Computed values

* Hf5AgSn3 (P63/mcm): r²SCAN C11 217 GPa, C12 98.6 GPa, C13 61.1 GPa, C33 241 GPa, C44 50.2 GPa
* triclinic Cs₂Cu₂P₆O₁₈·8H₂O (P-1): r²SCAN C45 -2.6 GPa, C46 1.4 GPa, C56 0.4 GPa
* monoclinic Ba₄Ge₅Si₂ (P2/m): r²SCAN C11 72.1 GPa, C12 27.3 GPa, C13 22.2 GPa, C22 96.7 GPa, C23 28.6 GPa, C33 75.9 GPa
* rhombohedral Sc₄CoPd₂ (R-3m): r²SCAN C11 144 GPa, C12 65.0 GPa, C13 70.4 GPa, C33 126 GPa, C44 50.9 GPa, C14 14.4 GPa
* monoclinic C₆H₄N₃NaO₃S (P2₁/c): r²SCAN+rVV10 C46 0.0 GPa
* monoclinic C₁₀H₁₂CuN₂O₈S₂ (P2₁/c): r²SCAN+rVV10 C11 24.6 GPa, C12 16.8 GPa, C13 23.6 GPa, C22 26.2 GPa, C23 22.4 GPa, C33 82.3 GPa
* C12H14N2 (P21): r²SCAN+rVV10 C46 -0.2 GPa
* Ag2Mg(SeO3)2 (C2/m): r²SCAN (remark: elastically unstable) C44 -10.9 GPa, C55 34.5 GPa, C66 21.6 GPa, C15 35.0 GPa, C25 -0.1 GPa, C35 7.4 GPa
* monoclinic Fe₃NiAs₄ (Pm): r²SCAN C44 79.5 GPa, C55 94.7 GPa, C66 101 GPa, C15 -0.4 GPa, C25 -2.3 GPa, C35 -0.5 GPa
* monoclinic CH₄NaO₇P₂Sm (P2₁/c): r²SCAN+rVV10 C46 0.4 GPa
* Ca8Mg2Cu (C2/m): r²SCAN C44 8.2 GPa, C55 8.6 GPa, C66 11.6 GPa, C15 -1.2 GPa, C25 4.6 GPa, C35 -3.4 GPa
* monoclinic Sc₈Ag₂In (C2/m): r²SCAN C11 99.2 GPa, C12 40.3 GPa, C13 52.4 GPa, C22 98.6 GPa, C23 48.5 GPa, C33 118 GPa
* monoclinic Ti₂Cr₄Al₃C₃ (C2/c): r²SCAN C46 0.4 GPa
* trigonal YCrSeO₆ (P-31c): r²SCAN+U C11 326 GPa, C12 141 GPa, C13 106 GPa, C33 221 GPa, C44 88.0 GPa, C15 28.8 GPa
* triclinic C₁₈H₂₆N₂O₂₀Yb₂ (P-1): r²SCAN+rVV10 C24 -2.0 GPa, C25 -0.4 GPa, C26 4.3 GPa, C34 -11.2 GPa, C35 14.1 GPa, C36 -1.2 GPa
* monoclinic SrTi₄O₈ (C2/m): r²SCAN+U C11 255 GPa, C12 59.9 GPa, C13 25.0 GPa, C22 262 GPa, C23 34.8 GPa, C33 115 GPa
* Sc2Pd3Si2 (Pbam): r²SCAN C11 200 GPa, C12 106 GPa, C13 108 GPa, C22 266 GPa, C23 96.3 GPa, C33 246 GPa
* monoclinic Fe₅CoGe₆ (P2/m): r²SCAN C11 228 GPa, C12 58.8 GPa, C13 88.1 GPa, C22 248 GPa, C23 56.8 GPa, C33 234 GPa
* monoclinic Y₂ZnTiO₆ (P2₁/c): r²SCAN C11 296 GPa, C12 135 GPa, C13 127 GPa, C22 312 GPa, C23 153 GPa, C33 240 GPa
* tetragonal Mo₂FePt (P4/mmm): r²SCAN C11 483 GPa, C12 83.4 GPa, C13 177 GPa, C33 329 GPa, C44 168 GPa, C66 59.1 GPa
* triclinic MgGe₄V₂O₁₂ (P1): r²SCAN+U C11 177 GPa, C12 61.5 GPa, C13 88.5 GPa, C22 208 GPa, C23 88.4 GPa, C33 200 GPa
* triclinic Co₃Mn₃V₂O₁₆ (P1): r²SCAN+U C24 1.5 GPa, C25 2.0 GPa, C26 -7.8 GPa, C34 -4.1 GPa, C35 -2.6 GPa, C36 0.6 GPa
* Ruddlesden-Popper Ca₂MnO₄ (I4₁/acd): r²SCAN+U C11 257 GPa, C12 90.9 GPa, C13 110 GPa, C33 269 GPa, C44 75.5 GPa, C66 122 GPa
* HfZrTi2N4 (P2/m): r²SCAN C46 33.0 GPa
* orthorhombic TaRuSi (Pnma): r²SCAN C44 131 GPa, C55 132 GPa, C66 126 GPa
* triclinic Cu₃Cr₂O₈ (P-1): r²SCAN+U C24 7.0 GPa, C25 0.8 GPa, C26 -0.9 GPa, C34 19.0 GPa, C35 18.0 GPa, C36 -0.3 GPa
* orthorhombic DyAlGe (Cmcm): r²SCAN C11 175 GPa, C12 61.8 GPa, C13 32.5 GPa, C22 157 GPa, C23 40.6 GPa, C33 208 GPa
* orthorhombic As₂SO₆ (P2₁2₁2): r²SCAN+rVV10 C44 15.0 GPa, C55 4.7 GPa, C66 32.1 GPa
* Li14P2O3N6 (P-3): r²SCAN C11 194 GPa, C12 34.6 GPa, C13 43.9 GPa, C33 168 GPa, C44 75.9 GPa, C14 3.6 GPa
* monoclinic ZnSc₂(SeO₃)₄ (Pc): r²SCAN C44 22.8 GPa, C55 30.3 GPa, C66 22.5 GPa, C15 2.4 GPa, C25 -2.1 GPa, C35 -4.0 GPa
* tetragonal CoNi₄Ga₅ (P4/mmm): r²SCAN C11 211 GPa, C12 165 GPa, C13 156 GPa, C33 225 GPa, C44 101 GPa, C66 103 GPa
* tetragonal EuRu₂Ge₂ (I4/mmm): r²SCAN C11 200 GPa, C12 78.4 GPa, C13 69.1 GPa, C33 144 GPa, C44 57.5 GPa, C66 82.4 GPa